## PF₃ (space group R3m, No. 160)
the Bethe-Salpeter equation for an X-ray absorption spectrum (on r2SCAN's bands) results
cross-section at the first peak of the P K edge by the Bethe-Salpeter equation: 1.29 Mb